Computed values

Task: estimate the HISS+SOC result for Cs2SiH6 (11-20) [No. 164] (8.6 Å slab) (remark: doubtful: it includes the strain energy of another functional's geometry).
Answer: surface energy 0.31 J m⁻²

Task: estimate the HSE06 result for Ba5Mg4Ga (101) [No. 123] (8.1 Å slab) (remark: doubtful: it includes the strain energy of another functional's geometry).
Answer: surface energy 0.44 J m⁻²

Q: What does r2SCAN+rVV10 give for Co2PdNi4 (11-20) [No. 166] (3.8 Å slab) (remark: doubtful: it includes the strain energy of another functional's geometry)?
A: The surface energy is 2.48 J m⁻².

Q: What does PBEsol give for Sc3Rh (010) [No. 62] (12.6 Å slab)?
A: The surface energy is 1.39 J m⁻².

Task: estimate the MACE-MPA-0 (machine-learned potential) result for CuBiO2 (010) [No. 12] (3.6 Å slab).
Answer: surface energy 0.19 J m⁻²

Task: estimate the r2SCAN result for the (10-10) surface of Ta2Nb [P-3m1] (12.0 Å film).
Answer: surface energy 2.91 J m⁻²

Q: What does HSE06 give for Cs2KIrH6 (110) [No. 225] (6.2 Å slab)?
A: The surface energy is 0.28 J m⁻².

Q: What does EAM (force field) give for TaNi3 (0001) [No. 166] (6.4 Å slab)?
A: The surface energy is 2.08 J m⁻².

Q: What does MACE-MPA-0 (machine-learned potential) give for the (11-20) surface of Ru2CoAg [P3m1] (5.4 Å film)?
A: The surface energy is 1.86 J m⁻².

Task: estimate the HSE06 result for InGa3Al2N6 (100) [No. 5] (9.6 Å slab).
Answer: surface energy 2.06 J m⁻²

Q: What does PBEsol give for Zr2N2Se (10-11) [No. 194] (12.2 Å slab)?
A: The surface energy is 1.80 J m⁻².

Q: What does PBEsol give for KHSe3 (100) [No. 2] (18.9 Å slab)?
A: The surface energy is 0.19 J m⁻².